Simulation summary

With rev-vdW-DF2, we obtain for the conversion of adsorbed NH2 and adsorbed oxygen into adsorbed NH and adsorbed OH on N/Ti-terminated TiN(100) a length of the breaking N-H bond in the transition state of 1.41 angstrom, a forming H-O bond distance at the TS of 1.16 angstrom, an imaginary frequency of the transition state (magnitude, rigid slab) of 904 1/cm, a q_Bader(ads) at the TS of -1.37 e and a ZPE difference between transition state and initial state of -0.12 eV. Calculations on the dissociation of adsorbed Mo(NH)(PF3)2 into adsorbed MoN(PF3)2 and H on Mo/N-terminated β-Mo2N(001) with rev-vdW-DF2 yield a length of the breaking N-H bond in the transition state of 1.40 angstrom, an imaginary frequency of the transition state (magnitude, rigid slab) of 1189 1/cm, a q_Bader(ads) at the TS of -1.16 e and a ZPE difference between transition state and initial state of -0.23 eV. With rev-vdW-DF2, we obtain for the formation of Ta(HCl)(NH)Cl4* from Ta(NH2)Cl5* on the N-terminated (10-11) facet of ε-phase TaN (remark: the barrier may be too low, as DFT didn't follow the whole path) a length of the breaking N-H bond in the transition state of 1.69 angstrom, a forming Cl-H bond distance at the TS of 1.41 angstrom, an imaginary frequency of the transition state (magnitude, rigid slab) of 318 1/cm, a q_Bader(ads) at the TS of -0.80 e and a ZPE difference between transition state and initial state of -0.19 eV.